Simulation summary

r²SCAN run on Mg3ZnY2Si4 (space group Fmmm) finished: calculated density = 3.665 g/cm³, average nearest-neighbour interatomic distance = 2.610 Å, a = 8.142 Å, unit-cell edge length b = 8.345 Å, lattice parameter c = 11.43 Å, average distance between Mg and its 8 nearest neighbours = 2.803 Å
PBEsol run on xenotime-type LuPO4 finished: calculated E_gap = 5.98 eV; vs experiment: band gap 8.3 eV
HSE06+BSE run on CsSn2F5 (space group I4/mmm), lattice parameters set to CsPb2F5 values finished: refractive index at λ = 589 nm from the Bethe–Salpeter equation = 2.192
GW (G₀W₀@HSE06) run on ScGa2Al2N5 (space group R3m), (0001)-plane biaxial strain: +0.5% finished: calculated E_gap = 4.10 eV
r2SCAN+rVV10 run on Sc3Zr (space group Cmmm) finished: calculated E_gap = 0.00 eV
optB86b-vdW run on Pb5C2Ge3 (space group R3m), P = 4 GPa finished: volume = 25.4 A^3/atom
MACE-MPA-0+D3(BJ) (machine-learned potential) run on monoclinic Cu2SnS3, +0.5% [001] uniaxial strain (remark: without LO-TO splitting) finished: ω_max(Γ) = 349 cm^-1
PBEsol run on HgPb2I3Cl (space group Cm) finished: one-third of the trace of the high-frequency dielectric tensor = 4.993, directionally averaged long-wavelength refractive index = 2.235